Q: What does hybrid DFT (HSE06) give for orthorhombic Hg3MgTe4 (space group Amm2)?
A: The calculated lowest direct band-gap energy E_dir is 0.503 eV.

Experiment gives BiAgTe2 (rocksalt (B1), Fm-3m) a band gap of 0.3 eV.
Q: What does hybrid DFT (HSE06) give for rhombohedral BiAgTe2 (space group R3m) (remark: doubtful: it relaxed to a cell whose proportions differ from the given one's by over 8%)?
A: The calculated lowest direct band-gap energy E_dir is 1.609 eV.

Q: What does LC-ωPBE give for rhombohedral HfGa2BaO6 (space group R-3)?
A: The calculated lowest direct band-gap energy E_dir is 10.73 eV.

Q: What does PBEsol0 give for trigonal Ag2CaSrAsP (space group P-3m1)?
A: The calculated lowest direct band-gap energy E_dir is 1.152 eV.

Q: What does HSE06+D3(BJ) give for tetragonal SeO2 (space group P4_2/mbc) (-3.6% uniaxial strain along [100])?
A: The calculated lowest direct band-gap energy E_dir is 5.174 eV and the median optical transition energy is 8.551 eV.

Task: estimate the HISS result for triclinic C17Fe5NiO16 (space group P-1).
Answer: calculated lowest direct band-gap energy E_dir 2.742 eV

Q: What does N12 give for C8H18N4O6 (space group P21/c) (at 1 GPa)?
A: The calculated lowest direct band-gap energy E_dir is 3.765 eV.

Q: What does N12-SX give for C5FeO5 (space group C2/c) (at 8 GPa)?
A: The calculated lowest direct band-gap energy E_dir is 4.680 eV.

Q: What does hybrid DFT (HSE06) give for tetragonal HfSrS3 (space group I4/mcm)?
A: The calculated lowest direct band-gap energy E_dir is 2.168 eV.

Task: estimate the r2SCAN50 result for Sr4Sn3O10 (space group I4/mmm) (+2.4% biaxial strain in the (100) plane).
Answer: calculated lowest direct band-gap energy E_dir 7.019 eV

Q: What does DFT (LDA) give for orthorhombic PtCd2O4 (space group Cmmm) (on the lattice of Ca2PtO4)?
A: The calculated lowest direct band-gap energy E_dir is 0.233 eV.

In experiments on VYO4 (I41/amd), the band gap is 3.7 eV (host lattice of activated phosphor).
Task: estimate the DD-RSH-CAM result for zircon-type VYO4.
Answer: calculated lowest direct band-gap energy E_dir 6.102 eV